First-principles data

TiN(111) with a full O layer on the sites of the next N layer and one third of the O terminated by H, versus amorphous SiO2 (4.1 OH/nm²), initial uptake of HfI4 with no inhibitor, at 10 Pa precursor by transition-state theory on rev-vdW-DF2//r2SCAN+rVV10 (no better than guessing on published processes) (remark: this method missed its lab check on sticking probabilities; first steps on ideal surfaces, not a film's selectivity; one patch of a glass that a learned potential made; the reference surface relaxed to a lower form; the slab has a lower form; this approach missed its lab check on selectivity) => base-10 logarithm of the oxidized-TiN-to-SiO2 uptake rate ratio at 150 °C 0.0, base-10 logarithm of the oxidized-TiN-to-SiO2 uptake rate ratio at 250 °C -0.3, base-10 logarithm of the oxidized-TiN-to-SiO2 uptake rate ratio at 350 °C -0.8